MoTi₃N₂ [C2/m] | PET-MAD-S 1.6 (machine-learned potential) (remark: without LO-TO splitting) | maximum zone-center phonon frequency (no LO-TO splitting) 635 cm⁻¹
CuAu₈ [I4/mmm], (001) facet, film 3.9 angstroms in thickness | DFT-r2SCAN | mean nearest-neighbour distance 2.739 Å | slab thickness between the outermost nuclei 1.988 Å | separation of the closest pair of atoms 2.649 Å
Ge3Te4 [C2/m] | PET-OMat-S (machine-learned potential) | lowest optical-branch frequency at the BZ center (negative for an imaginary mode) 21.37 cm⁻¹
Ga5P4Sb [Cm] | DFT-HSE06 | E_f -0.43 eV atom⁻¹
PtSr₂H₄ [I4/mmm], neutral hydrogen-site vacancy (V_H) (12-fold site), 35-atom host supercell | DFT-r2SCAN | calculated widest gap in the density of states around EF 1.221 eV | calculated electronic gap between occupied and empty levels 0.000 eV
Ga₄InAu₃Ba₂ [P4̄m2], neutral gold-site vacancy (V_Au) (5-fold site), 30-atom host supercell | DFT-r2SCAN | density of electronic states g(E) within roughly 0.4 eV on either side of the Fermi level 0.477 states/eV per atom
FeYB [P4/nmm] | SevenNet-l3i5 (machine-learned potential) | average volume per atom 16.0 Å3/atom
Mo₂Ta₂C₃ [C2/m], (001) facet, film 10.4 angstroms in thickness | DFT-r2SCAN | density of electronic states g(E) within roughly 0.2 eV on either side of the Fermi level 0.353 states/eV per atom
AlCoLa₂O₆ [R3̄], (112̄0) facet, film 5.4 angstroms in thickness | DFT-PBEsol | magnetization M 0.20 μB/atom
ordered Sn₁.₅Si₃.₅C [Cm] | DFT-PBEsol | E_f 0.20 eV atom⁻¹
Co₈MoW₂Nb [P3m1], neutral tungsten-site vacancy (V_W) (next to 12 Co, 1 Mo and 3 W), 36-atom host supercell | DFT-r2SCAN (remark: doubtful: the cells may be in different spin or electronic states, so their differences needn't come from the stated change) | density of electronic states g(E) within roughly 0.4 eV on either side of the Fermi level 1.014 states/eV per atom | DOS spin polarization near EF -33.12 % | total spin moment ms of the cell 40.37 μB | maximum local spin moment 1.741 μB
Ir3Co5 [I4/mmm], Cu substituting for Co (next to 8 Co and 4 Ir), 1 in 20 | r2SCAN+rVV10 | density of electronic states g(E) within roughly 0.4 eV on either side of the Fermi level 0.991 states/eV per atom | DOS spin polarization near EF -37.32 % | total spin moment ms of the cell 47.2 μB | maximum local spin moment 2.104 μB
BiInTe₂ [R3̄m], (112̄0) facet, film 6.7 angstroms in thickness | v2-sregTM (remark: doubtful) | electron work function 4.14 eV
GaLa₃ [P6₃/mmc], silicon replacing gallium (Si_Ga), sublattice concentration 1/6 | WC | density of electronic states g(E) within roughly 0.4 eV on either side of the Fermi level 1.085 states/eV per atom
Al₁₀Cu₂PtAg₃ [Amm2] | MACE-MPA-0 (machine-learned potential) | average volume per atom 15.6 Å3/atom
TaRb₃S₂Se₂ [Fmm2], neutral xenon at an interstitial site (Xeᵢ), relative to the pure elements, supercell of 32 atoms | DFT-HSE06 (remark: doubtful: it includes the strain energy of another functional's geometry) | defect formation energy 1.99 eV
Cu₂Sc₃CsTe₆ [C2/m], neutral copper-on-scandium antisite defect (Cu_Sc) (6-fold site), relative to the pure elements, supercell of 36 atoms | MACE-MPA-0 (machine-learned potential) | defect formation energy 3.75 eV
Sn₂La₄O [I4/mmm] | HSE12s | density of electronic states g(E) within roughly 0.2 eV on either side of the Fermi level 1.034 states/eV per atom
Ga₄HgP₄Se [R3m], (112̄0) facet, film 3.9 angstroms in thickness | DFT-HSE06 | calculated minimum vertical band gap 2.453 eV
Zn₆Ag₃Au₂ [C2/m], (100) facet, film 12.5 angstroms in thickness | DFT-HSE06 | calculated band-gap energy 0.00 eV
NiPtS₄ [P2/m] | N12-SX | calculated band-gap energy 0.00 eV
Au₈Ni [I4/mmm] | MACE-MPA-0 (machine-learned potential) | VRH shear modulus G 24.16 GPa | polycrystalline Young's modulus (Hill) 68.51 GPa | elastic stiffness coefficient c11 171.5 GPa | elastic stiffness coefficient c12 112.8 GPa | elastic stiffness coefficient c13 130.8 GPa | elastic stiffness coefficient c33 158.7 GPa
Ti3Nb2CN4 [I4mm], neutral Nb vacancy (next to 4 C and 2 N), 50-atom cell | DFT-PBEsol | density of electronic states g(E) within roughly 0.4 eV on either side of the Fermi level 0.371 states/eV per atom
Mg3Nb6O11 [P-3m1], Mo substituting for Nb, 1 in 12 | DFT-PBEsol | calculated electronic gap between occupied and empty levels 0.000 eV